When Si3Ge2Sn (P3m1) is calculated with PET-OMat-S (machine-learned potential), the formation energy per atom is 0.10 eV/atom.